{"formula": "adsorbed CH3O layer on Mo–N-terminated β-phase Mo2N(001)", "case": "1.08 nm² cell", "xc": "rev-vdW-DF2", "remark": "not checked against measurements", "average formation energy per adsorbate at a coverage of 0.9 nm⁻², relative to gas-phase CH4, H2O and H2 [eV]": -0.05, "average formation energy per adsorbate at a coverage of 2.8 nm⁻², relative to gas-phase CH4, H2O and H2 [eV]": -0.03, "average formation energy per adsorbate at a coverage of 4.6 nm⁻², relative to gas-phase CH4, H2O and H2 [eV]": -0.05, "average formation energy per adsorbate at a coverage of 5.6 nm⁻², relative to gas-phase CH4, H2O and H2 [eV]": -0.05, "average formation energy per adsorbate at a coverage of 7.4 nm⁻², relative to gas-phase CH4, H2O and H2 [eV]": -0.05, "average formation energy per adsorbate at a coverage of 8.3 nm⁻², relative to gas-phase CH4, H2O and H2 [eV]": -0.01}